DFT results

We ran r2SCAN meta-GGA on Fe₄PdZr in F4̄3m and found that its enthalpy of formation is -0.16 eV atom⁻¹.

We ran HSE06 hybrid DFT on Sr2Mn(CO3)F5 in P21/c and found that its theoretical band gap E_g is 3.36 eV.